[r²SCAN] amorphous gallium zinc oxide with an atomic Ga:Zn ratio of 2:1, Zn atom (bonded to 4 O; 3.82 Å from the defect) at an O vacancy (charge 0; the missing O was bonded to 3 Ga; nearest metals Ga at 1.4 Å, Ga at 1.6 Å, Ga at 2.0 Å, Zn at 3.4 Å and Ga at 3.5 Å) (remark: not checked against measurements; a learned potential made the glass; with the core hole its sign may differ): initial-state ΔBE(Zn 1s) vs. the Zn mean in the defect-free film = -0.18 eV, Zn 1s binding energy shift without final-state effects, relative to the same atom in the absence of the defect = 0.15 eV
[r²SCAN] amorphous Ga-Zn oxide (Ga:Zn = 1:1), Zn atom (bonded to 4 O; 3.57 Å from the defect) at interstitial H (charge +1; as a hydroxyl; nearest metals Ga at 2.4 Å, Zn at 2.6 Å, Ga at 3.2 Å, Zn at 3.4 Å and Zn at 3.6 Å) (remark: not checked against measurements; a learned potential made the glass; includes a lasting rearrangement of the glass; without the cell's charged background, about 0.2 eV higher per unit of positive charge; with the core hole its sign may differ): initial-state ΔBE(Zn 1s) vs. the Zn mean in the defect-free film = -0.23 eV, Zn 1s binding energy shift without final-state effects, relative to the same atom in the absence of the defect = 0.12 eV
[r²SCAN] amorphous indium zinc oxide with an atomic In:Zn ratio of 1:5, Zn atom (bonded to 4 O; 3.19 Å from the defect) at interstitial H (charge -1; as H on metal; nearest metals Zn at 1.7 Å, Zn at 1.7 Å, Zn at 1.9 Å, Zn at 3.1 Å and Zn at 3.2 Å) (remark: not checked against measurements; a learned potential made the glass; usually not the lowest form at this charge; without the cell's charged background, about 0.2 eV higher per unit of positive charge; with the core hole its sign may differ): initial-state ΔBE(Zn 1s) vs. the Zn mean in the defect-free film = 0.19 eV, Zn 1s binding energy shift without final-state effects, relative to the same atom in the absence of the defect = 0.22 eV
[r²SCAN] amorphous In-Zn oxide (In:Zn = 1:3), Zn atom (neighbours O at 1.97, 1.98 and 2.00 Å; H at 1.61 Å; nearest metal Zn at 2.82 Å; 1.61 Å from the defect) at an O vacancy holding one H (charge +1; as H on metal; the missing O was bonded to 1 In and 3 Zn; nearest metals Zn at 1.7 Å, Zn at 2.2 Å, In at 2.2 Å, Zn at 2.5 Å and Zn at 3.2 Å) (remark: not checked against measurements; a learned potential made the glass; without the cell's charged background, about 0.2 eV higher per unit of positive charge; with the core hole its sign may differ): initial-state ΔBE(Zn 1s) vs. the Zn mean in the defect-free film = 1.08 eV, Zn 1s binding energy shift without final-state effects, relative to the same atom in the absence of the defect = 0.72 eV
[r²SCAN] amorphous In-Ga-Zn oxide (In:Ga:Zn = 1:3:6), Zn atom (bonded to 4 O; 2.65 Å from the defect) at interstitial H (charge -1; as a hydroxyl; nearest metals Zn at 2.6 Å, Zn at 2.7 Å, Zn at 2.9 Å, Ga at 3.0 Å and In at 3.2 Å) (remark: not checked against measurements; a learned potential made the glass; it may ionize in a larger cell; metals trap two of the electrons, and in HSE06 such forms are almost never as stable as charge +1; without the cell's charged background, about 0.2 eV higher per unit of positive charge; with the core hole its sign may differ): initial-state ΔBE(Zn 1s) vs. the Zn mean in the defect-free film = -0.16 eV, Zn 1s binding energy shift without final-state effects, relative to the same atom in the absence of the defect = -0.22 eV